DFT results

Q: What does r2SCAN ΔSCF give for an O atom (of a hydroxyl; neighbours Zn at 1.87 Å (which has 4 O), Zn at 1.93 Å (4 O); H at 0.989 Å; 0.99 Å from the defect) at interstitial H (charge +1; as a hydroxyl; nearest metals Zn at 2.4 Å, Zn at 2.5 Å, Zn at 2.7 Å, In at 3.1 Å and Ga at 3.4 Å) in low-density a-InGaZnO4 (ρ = 5.53 g/cm³) (remark: a learned potential made the glass; includes a lasting rearrangement of the glass; without the cell's charged background, about 0.2 eV higher per unit of positive charge)?
A: The O 1s core-level binding energy shift relative to the O average in the defect-free film is 0.62 eV.